## amorphous multicomponent oxide with In, Ga and Zn cations in a mole ratio of 5:1:6, 11 O atoms (those within 4 Å of the defect) at interstitial H (charge -1; as H on metal; nearest metals In at 1.9 Å, Zn at 1.9 Å, Zn at 2.4 Å, In at 2.5 Å and Ga at 3.2 Å)
DFT (r2SCAN) results
remark: not checked against measurements; a learned potential made the glass; usually not the lowest form at this charge; without the cell's charged background, about 0.2 eV higher per unit of positive charge
mean initial-state ΔEB(O 1s) relative to the same atoms with no defect: -0.12 eV

## amorphous InGaZnO4 of low density (5.53 g/cm³), 12 O atoms (those within 4 Å of the defect) at an O vacancy (charge 0; the missing O was bonded to 2 In and 2 Zn; nearest metals In at 1.6 Å, In at 1.9 Å, Zn at 2.4 Å, Zn at 3.1 Å and Ga at 3.6 Å)
DFT (r2SCAN) results
remark: not checked against measurements; a learned potential made the glass
mean initial-state ΔEB(O 1s) relative to the same atoms with no defect: -0.01 eV

## indium gallium oxide (amorphous, 3 In per 1 Ga), 12 non-hydroxyl O atoms (those within 4 Å of the defect) at interstitial H (charge +1; as a hydroxyl; nearest metals In at 2.7 Å, In at 2.8 Å, In at 2.8 Å, In at 3.0 Å and In at 3.0 Å)
DFT (r2SCAN) results
remark: not checked against measurements; a learned potential made the glass; includes a lasting rearrangement of the glass; without the cell's charged background, about 0.2 eV higher per unit of positive charge
mean initial-state ΔEB(O 1s) relative to the same atoms with no defect: 0.10 eV

## amorphous InGaZnO4 with an amorphous HfO2 overlayer, model's 3 O atoms bonded to two In and one Zn in the amorphous InGaZnO4 in a stack
PBEsol on HSE06 geometries results
remark: atoms' shifts narrowly missed their lab check; one small model of the interface
mean initial-state ΔBE(O 1s) relative to the a-InGaZnO4 interior average: -0.50 eV
lowest initial-state O 1s BE shift with respect to the average line position inside the a-InGaZnO4: -0.62 eV
highest initial-state O 1s CLS from the average line in the interior of the amorphous InGaZnO4: -0.44 eV